[r2SCAN+rVV10] amorphous Al₂O₃ with 7.2 OH/nm², inhibitor layer of butyltrihydroxysilane (bound by Si(nBu)(OH)3 + OH* → SiC4H11O3* + H2O), cell footprint 1.11 nm² (remark: this method missed its lab check on layers' densities and losses; one patch of a glass that a learned potential made; sensitive to the site; the slab has a lower form): incremental reaction energy per molecule from 0 to 0.9 molecules per nm² = -1.44 eV, incremental reaction energy per molecule from 0.9 to 1.8 molecules per nm² = -1.03 eV, incremental reaction energy per molecule from 1.8 to 2.7 molecules per nm² = -1.00 eV, incremental reaction energy per molecule from 2.7 to 3.6 molecules per nm² = -0.93 eV, incremental reaction energy per molecule from 3.6 to 4.5 molecules per nm² = -0.04 eV
[optB88-vdW//r2SCAN+rVV10] amorphous HfO₂ with 6.7 OH/nm², inhibitor layer of butanethiol (bound by BuSH + OH* → C4H9S* + H2O), cell footprint 1.19 nm² (remark: r2SCAN+rVV10 missed its lab check on layers' densities and losses; one patch of a glass that a learned potential made): incremental reaction energy per molecule from 0 to 0.8 molecules per nm² = -0.24 eV, incremental reaction energy per molecule from 0.8 to 1.7 molecules per nm² = -0.22 eV, incremental reaction energy per molecule from 1.7 to 2.5 molecules per nm² = -0.26 eV, incremental reaction energy per molecule from 2.5 to 3.3 molecules per nm² = -0.23 eV, incremental reaction energy per molecule from 3.3 to 4.2 molecules per nm² = 0.44 eV